Simulation summary

Q: What does HSE06 ΔSCF on r2SCAN+rVV10 geometries give for a surface Cu atom (bonded to 2 O; 0.9 Å below the adsorbate-free surface's top heavy atom; one of 2 alike) beside reacted trisilylamine (split into H8NSi3 (on Cu and O) and H (on Cu)) on bare Cu₂O (111) substrate (surface coverage 0.81 nm⁻²) (remark: its lab check passed, but had no case like this; another termination may be more stable; the surface is metastable, as it has a lower form; other products may be lower; less sure for a transition metal in a compound)?
A: The core-level Cu 2p3/2 binding-energy shift (relative to the substrate's own line) is 0.26 eV.

Q: What does r2SCAN ΔSCF on r2SCAN+rVV10 geometries give for a Cu atom (in C5H7CuO2; bonded to 2 O, and to 2 Si of the surface) of the adsorbed product of the step Si-H* + Cu(acac)2 → Si-Cu(acac)* + Hacac on H-terminated Si(100)-(2×1) (one H per dimer atom) (surface coverage 0.85 nm⁻²) (remark: not checked against measurements; the product may have lower forms; less sure for a transition metal in a compound)?
A: The core-level Cu 2p3/2 binding-energy shift (relative to Cu bonded to 2 O and 2 C in gaseous Cu(hfac)(vtms)) is -2.23 eV, the initial-state part of the Cu 2p3/2 shift (relative to Cu bonded to 2 O and 2 C in gaseous Cu(hfac)(vtms)) is 0.03 eV and the final-state (screening) part of the Cu 2p3/2 shift (relative to Cu bonded to 2 O and 2 C in gaseous Cu(hfac)(vtms)) is -2.26 eV.

Task: estimate the PBEsol ΔSCF on r2SCAN+rVV10 geometries result for a Cu atom (in C5H7CuO2; bonded to O, and to 3 Al of the surface) of the adsorbed product of the step Cu(acac)2 → Cu(acac)* + acac* on bare Al(111) (coverage 0.91 per nm²) (remark: not checked against measurements; the product may have lower forms; less sure for a transition metal in a compound).
Answer: core-level Cu 2p3/2 binding-energy shift (relative to Cu bonded to 2 O and 2 C in gaseous Cu(hfac)(vtms), after adding the adsorbate-free surface's work function) -2.61 eV